AlAsHgSe (R3m, no. 160) was studied in DFT (PBEsol), where its bulk modulus equals 61 GPa. Within r2SCAN meta-GGA, AgAu₃In₂Pd₆ (Cm, no. 8) is found to have a bulk modulus of 153 GPa. Mn7Al2 (P-3m1) was studied in PET-OMat-S (machine-learned potential), where its bulk modulus equals 123 GPa. F₆PdRu (R3̄, no. 148) was studied in DFT (PBEsol), where its bulk modulus equals 37 GPa. Within DFT (PBEsol), AlAuBaGa₂ (I4̄m2, no. 119) is found to have a bulk modulus of 65 GPa. Ti2NbSn (P4/mmm) was studied in DFT (PBEsol), where its bulk modulus equals 132 GPa. Within MACE-MPA-0 (machine-learned potential), AlAs₂B₅Sb₄ (P3m1, no. 156) (remark: doubtful: the cell is unstable against strain in DFT) is found to have a bulk modulus of 104 GPa. Cu₂MgPbTe₄ (I4̄2m, no. 121) was studied in PET-OMat-S (machine-learned potential), where its bulk modulus equals 41 GPa. Within DFT (PBEsol), TiVCN (P4mm) is found to have a bulk modulus of 303 GPa. Ba₂OS₃Sn (Immm, no. 71) was studied in MACE-MPA-0 (machine-learned potential), where its bulk modulus equals 49 GPa. Al₃NbTa₂Ti₃W₃ (Cmm2, no. 35) was studied in DFT (PBEsol), where its bulk modulus equals 174 GPa. Ag₄Se₅Te (I4/m, no. 87) was studied in SevenNet-l3i5 (machine-learned potential), where its bulk modulus equals 58 GPa. AgGaMg₂S₄ (I4̄2m, no. 121) was studied in DFT (PBEsol), where its bulk modulus equals 64 GPa. Rb₂Se₂Zn (Ibam, no. 72) was studied in MACE-MPA-0+D3(BJ) (machine-learned potential), where its bulk modulus equals 23 GPa. Within HSE06 hybrid DFT, AlGaN₂Sc₆ (Fm3̄m, no. 225) is found to have a bulk modulus of 119 GPa. Within PET-MAD-S 1.6 (machine-learned potential), Mg2Au3Zn3 (Amm2) is found to have a bulk modulus of 85 GPa. Within DFT (PBEsol), Ag₂PbSe₄Zn (I4̄, no. 82) is found to have a bulk modulus of 54 GPa. Within DFT (PBEsol), W7Ge (Pm-3) is found to have a bulk modulus of 296 GPa. Ir3Ge (I4/mcm) was studied in SevenNet-0 (machine-learned potential), where its bulk modulus equals 281 GPa. Within DFT (PBEsol), RhV (Cmmm, no. 65) is found to have a bulk modulus of 256 GPa. Ga₃Pd₂Sc₃Si (P6̄2m, no. 189) was studied in DFT (PBEsol), where its bulk modulus equals 112 GPa. Al₄Cu₃Pt (P4/mmm, no. 123) was studied in HSE06 hybrid DFT, where its bulk modulus equals 132 GPa. Ca₂Mg₄PdPt₃ (Amm2, no. 38) was studied in PET-OMat-S (machine-learned potential), where its bulk modulus equals 69 GPa. Within DFT (PBEsol), CoInIrSc (F4̄3m, no. 216) is found to have a bulk modulus of 171 GPa. AuLaPdRh (Pmmm, no. 47) was studied in DFT (PBEsol), where its bulk modulus equals 137 GPa. IMgNaTe (P3m1, no. 156) was studied in PET-OMAD-S (machine-learned potential), where its bulk modulus equals 22 GPa. BrCaI₅In₂Pb (P1, no. 1) was studied in DFT (PBEsol), where its bulk modulus equals 18 GPa. Within PET-OMAD-S (machine-learned potential), Al₂MgNi (Cmcm, no. 63) is found to have a bulk modulus of 86 GPa. GaMg₂Ru (P6₃/mmc, no. 194) was studied in DFT (PBEsol), where its bulk modulus equals 92 GPa. Na2AgF3 (Immm) was studied in PET-MAD-S 1.6 (machine-learned potential), where its bulk modulus equals 56 GPa. Zr2WMo3 (R-3m) was studied in HSE06 hybrid DFT, where its bulk modulus equals 213 GPa. Within PET-OMAD-S+D3(BJ) (machine-learned potential), Br₄ClCs₂ITi (I4mm, no. 107) is found to have a bulk modulus of 17 GPa.